r²SCAN gives orthorhombic ordered Ge<sub>0.75</sub>Sn<sub>0.25</sub>O<sub>2</sub> [Pmmm] (remark: without LO-TO splitting) a top zone-centre optical mode of 872 1/cm. GGA-PBEsol gives Cs2YbCl4 [I4/mmm] (at 3 GPa) (remark: without LO-TO splitting) a top zone-centre optical mode of 308 1/cm. optB88-vdW predicts that cubic MgTe [F-43m] (remark: without LO-TO splitting) has a top zone-centre optical mode of 233 1/cm. When MgTe (phase not stated) is measured, the zone-centre TO phonon is 235 cm⁻¹ (300 K, Raman spectroscopy). GGA-PBEsol gives trigonal Au<sub>2</sub>Cd<sub>3</sub> [P-3m1] (remark: without LO-TO splitting) a top zone-centre optical mode of 157 1/cm. r²SCAN gives orthorhombic ordered In<sub>0.5</sub>Al<sub>0.5</sub>As<sub>0.5</sub>Sb<sub>0.5</sub> [Pmm2] (-1.2% uniaxial strain along [010]) (remark: without LO-TO splitting) a top zone-centre optical mode of 344 1/cm. HSE12s predicts that monoclinic Ti<sub>6</sub>Al<sub>3</sub>CN<sub>2</sub> [C2/m] (remark: without LO-TO splitting) has a top zone-centre optical mode of 716 1/cm. GGA-PBEsol gives triclinic Sn<sub>3</sub>Pb<sub>5</sub>O<sub>12</sub> [P1] (+0.5% biaxial strain in the (001) plane) (remark: without LO-TO splitting) a top zone-centre optical mode of 599 1/cm. SevenNet-l3i5 (machine-learned potential) gives monoclinic Li<sub>2</sub>SiTe<sub>3</sub> [Cc] (remark: without LO-TO splitting) a top zone-centre optical mode of 394 1/cm. r²SCAN gives hexagonal InSnSb [P6<sub>3</sub>mc] (+2.4% uniaxial strain along [0001]) (remark: without LO-TO splitting) a top zone-centre optical mode of 136 1/cm. r²SCAN predicts that tetragonal ZrNbN<sub>2</sub> [P4/mmm] (+3.38% shear strain between [110] and [001]) (remark: without LO-TO splitting) has a top zone-centre optical mode of 518 1/cm. r²SCAN gives tetragonal NbAg<sub>4</sub> [I4/m] (on the lattice of NbPd4) (remark: without LO-TO splitting) a top zone-centre optical mode of 233 1/cm. r²SCAN gives trigonal AlBNP [P3m1] (-2% uniaxial strain along [1-100]) (remark: without LO-TO splitting) a top zone-centre optical mode of 841 1/cm. GGA-PBEsol gives cubic MgRuCuSn [F-43m] (remark: without LO-TO splitting) a top zone-centre optical mode of 277 1/cm. PET-OMat-S (machine-learned potential) gives hexagonal SrHfAu<sub>2</sub>Ga<sub>2</sub> [P-6m2] (remark: without LO-TO splitting) a top zone-centre optical mode of 196 1/cm. GGA-PBEsol gives triclinic MgAl<sub>2</sub>SeS<sub>2</sub>Te [P1] (remark: without LO-TO splitting) a top zone-centre optical mode of 425 1/cm. GGA-PBEsol predicts that tetragonal V<sub>8</sub>Au [I4/mmm] (+1% biaxial strain in the (001) plane) (remark: without LO-TO splitting) has a top zone-centre optical mode of 336 1/cm.